DFT results

| Formula | Functional | Result |
|---|---|---|
| 15 µm thick silicon (doping level 6E14/cm³) containing tellurium impurities | PBE plus HSE06's difference at one k-point, with HSE06 band edges | last level's depth under the conduction edge 0.210 eV |
| O–Ge pair in 3-µm-thick silicon with a doping concentration of 1.5×10¹⁴ cm⁻³ | VASP (PBE, full mesh) | last level's depth under the conduction edge 0.270 eV; log10 of the dark current -18.8 A/cm² |